DFT results

Ag8Hg3MnGe4O16 (Imm2) was studied in HSEsol, where its heat of formation equals -0.83 eV/atom. SrPt2Bi2 (P21/m) was studied in DFT (r2SCAN), where its heat of formation equals -0.63 eV/atom. CuMnInSe3 (Cm) was studied in r2SCAN+rVV10, where its heat of formation equals -0.64 eV/atom. TiCo7 (Fm-3m) was studied in DFT (r2SCAN), where its heat of formation equals -0.05 eV/atom. Within r2SCAN+rVV10, Cd4TeSe3 (I-42m) is found to have a heat of formation of -0.67 eV/atom. Within HSE06+D3, Ag2MgGeTe4 (I-42m) is found to have a heat of formation of -0.27 eV/atom. Within DFT (r2SCAN), BiIn28Ga3O48 (P-1) (NSP calculation) is found to have a heat of formation of -1.83 eV/atom. Within DFT (r2SCAN), Y11Mg9Cu4 (Cmmm) is found to have a heat of formation of -0.16 eV/atom. Within DFT (PBEsol), Ti3WC4 (R-3m) is found to have a heat of formation of -0.71 eV/atom. Within DFT (r2SCAN), Ti4TaC5 (I4/mmm) is found to have a heat of formation of -0.96 eV/atom. Within DFT (r2SCAN), LaCuSe2 (P21/c) is found to have a heat of formation of -1.55 eV/atom. Within DFT (r2SCAN), YInTe2 (R-3m) is found to have a heat of formation of -1.16 eV/atom. Within r2SCAN+rVV10, HgS (P63mc) is found to have a heat of formation of -0.20 eV/atom. When HgS (red, P3121) is measured, the formation enthalpy is -58.24 kJ/mol (298 K). Y2CuS (Cmcm) was studied in r2SCAN+rVV10, where its heat of formation equals -1.29 eV/atom. Ba8Ag7CuTe8F8 (I-4m2) was studied in r2SCAN+rVV10, where its heat of formation equals -2.20 eV/atom. Within DFT (r2SCAN), SrMgSi2 (Pnma) is found to have a heat of formation of -0.41 eV/atom. Within DFT (r2SCAN), Ti6AuZn (Pm-3) is found to have a heat of formation of -0.25 eV/atom. Fe15Ge8O36 (P-1) was studied in r2SCAN+U, where its heat of formation equals -1.75 eV/atom. Within r2SCAN+rVV10, Cd2TeS (I-42d) is found to have a heat of formation of -0.63 eV/atom. Ba2P2Se6 (P21/c) was studied in DFT (r2SCAN), where its heat of formation equals -1.21 eV/atom. Within hybrid DFT (HSE06), CaAgMg28Cr2O32 (Fmm2) is found to have a heat of formation of -2.64 eV/atom. Within hybrid DFT (HSE06), orthorhombic KAlO2 is found to have a heat of formation of -2.65 eV/atom. In experiments on it, the formation enthalpy is -1141 kJ/mol (298 K). Within r2SCAN+rVV10, Sc3Sb2Se (Immm) is found to have a heat of formation of -1.37 eV/atom. Within DFT (r2SCAN), RhBiSb (P21/c) is found to have a heat of formation of -0.37 eV/atom. AgInTeSe (I212121) was studied in DFT (r2SCAN), where its heat of formation equals -0.45 eV/atom. FeSiB (Cmcm) was studied in DFT (r2SCAN), where its heat of formation equals 0.06 eV/atom. rock-salt ZrB (Fm-3m) was studied in DFT (r2SCAN), where its heat of formation equals -0.44 eV/atom. Within DFT (r2SCAN), CuMgVO4 (Cmcm) is found to have a heat of formation of -2.29 eV/atom. Within DFT (r2SCAN), G-phase Hf6Ni16Ge7 is found to have a heat of formation of -0.59 eV/atom. Ba2GeSe4 (P21/m) was studied in DFT (r2SCAN), where its heat of formation equals -1.60 eV/atom. Within hybrid DFT (HSE06), La2Ta2(TeO4)(PO4)4(SO4) (P1) is found to have a heat of formation of -2.40 eV/atom. MnTi2O4 (I41/a) was studied in r2SCAN+U, where its heat of formation equals -2.86 eV/atom.